Calculated properties

Task: estimate the r2SCAN+U result for rhombohedral Mg2UMoO6 (R3).
Answer: U local moment 1.02 Bohr magnetons and Mo local moment 1.73 Bohr magnetons

Task: estimate the r²SCAN result for cubic MnNi4Au (F-43m).
Answer: Mn local moment 4.01 Bohr magnetons and Ni local moment 0.63 Bohr magnetons

Q: What does r2SCAN+rVV10 give for monoclinic KPuGeSe4 (P2_1)?
A: The Pu local moment is 4.86 Bohr magnetons.

Task: estimate the r²SCAN result for rhombohedral Mg3HfCo8 (R3m).
Answer: Hf local moment -0.35 Bohr magnetons

Task: estimate the r²SCAN result for cubic Ba2InTiO6 (Fm-3m).
Answer: Ti local moment -0.04 Bohr magnetons and O local moment 0.17 Bohr magnetons

Q: What does r2SCAN+rVV10 give for monoclinic CsNaMnSe3 (P2_1/m)?
A: The Mn local moment is 3.24 Bohr magnetons.

Task: estimate the r²SCAN result for orthorhombic La2MgFe2 (Cmmm).
Answer: La local moment -0.26 Bohr magnetons and Fe local moment 2.76 Bohr magnetons

Q: What does r²SCAN give for hexagonal Nb6MnAl2 (P-62m)?
A: The Mn local moment is 1.34 Bohr magnetons.

Task: estimate the r²SCAN result for Zr4AuC3 (P63/mmc).
Answer: Au local moment 0.04 Bohr magnetons

Q: What does r2SCAN+rVV10 give for Tl2MnPa2S6 (C2/m)?
A: The Mn local moment is 4.38 Bohr magnetons and the Pa local moment is -0.86 Bohr magnetons.

Q: What does r2SCAN+U give for monoclinic NaCo2F6 (C2/m)?
A: The Co local moment is 2.92 Bohr magnetons.

Q: What does r2SCAN+U give for Tl2UI4F2 (C2/m)?
A: The U local moment is 1.57 Bohr magnetons and the F local moment is -0.04 Bohr magnetons.

Q: What does r²SCAN give for rhombohedral Rb2Np3RuO12 (R-3m)?
A: The Ru local moment is 1.10 Bohr magnetons.

Q: What does r2SCAN+U+rVV10 give for monoclinic Mn2AuI8 (C2/m)?
A: The Mn local moment is 4.44 Bohr magnetons.

Task: estimate the r2SCAN+rVV10 result for Cs2Ac2PaSe6 (C2/m).
Answer: Pa local moment 0.97 Bohr magnetons

Task: estimate the r²SCAN result for trigonal CrFeGe (P-3m1).
Answer: Fe local moment 1.50 Bohr magnetons